DFT results

Q: What does r²SCAN+rVV10 give for Sn4TiO10 [P-42_1m]?
A: The ρ_calc is 6.47 g/cm3, the ΔE vs. competing phases is 18 meV per atom and the E_coh per atom is 5.37 eV atom⁻¹.

Q: What does r2SCAN meta-GGA give for CuIr4 [I4/m]?
A: The ρ_calc is 20.11 g/cm3, the ΔE vs. competing phases is 50 meV per atom, the E_coh per atom is 6.40 eV atom⁻¹ and the N(E_F) is 0.82 per eV per atom.

Q: What does r2SCAN meta-GGA give for CaW2B6 [Immm]?
A: The ρ_calc is 8.39 g/cm3, the ΔE vs. competing phases is 42 meV per atom, the E_coh per atom is 6.51 eV atom⁻¹ and the N(E_F) is 0.29 per eV per atom.

Task: estimate the r²SCAN+D4 result for GaN2H6F3 [C2/m].
Answer: ρ_calc 2.78 g/cm3 and ΔE vs. competing phases -1 meV per atom